DFT results

When the splitting of a free ZrFCl molecule into neutral ZrCl and F fragments is calculated with r²SCAN-D4//ωB97X-D3(BJ) (remark: not checked against measurements; a ground state's spin is unsure), the bond dissociation energy (BDE) at 0 K is 6.76 eV.